rigid-ion Morse (force field) gives ZrSi3O8 (space group Fmm2) a volume of 21 Å³/atom.